Calculated properties

- Na3Cd2Bi3 (space group Cmcm): r2SCAN+rVV10 net magnetic moment 0.00 μB per atom